PBE0-D3(BJ)//ωB97X-D3(BJ) predicts that the gas-phase protolysis SiHCl2N(CH3)2 + HCl → SiCl3N(CH3)2 + H2 has a 298 K reaction enthalpy of -79.6 kJ mol⁻¹.
PW6B95-D3(BJ)//ωB97X-D3(BJ) gives the protolytic elimination of HBr from SiBr2Cl2 + HCl to form SiBrCl3 in the gas phase a 298 K reaction enthalpy of -5.9 kJ mol⁻¹.
r2SCAN-D4//ωB97X-D3(BJ) predicts that the vapor-phase conversion of TaH2Cl3 and BH3 into TaH3Cl2 and BH2Cl by exchange of ligands (remark: not checked against measurements) has a 298 K reaction enthalpy of 58.1 kJ mol⁻¹.
PBE0-D3(BJ)//ωB97X-D3(BJ) gives the gas-phase reaction MoOF4 + Si(NH2)4 → Mo(NHSi(NH2)3)(OH)F4 (second reactant: a molecular model of an amino group; surface modeled: silicon nitride) (remark: not checked against measurements; the new group bends back onto the metal, which a surface may not allow; a species has a lower, rearranged form) a 298 K reaction enthalpy of 33.0 kJ mol⁻¹.
PW6B95-D3(BJ)//ωB97X-D3(BJ) gives the vapor-phase conversion of ZrHF3 and SiH4 into ZrH2F2 and SiH3F by exchange of ligands (remark: not checked against measurements) a 298 K reaction enthalpy of 109.3 kJ mol⁻¹.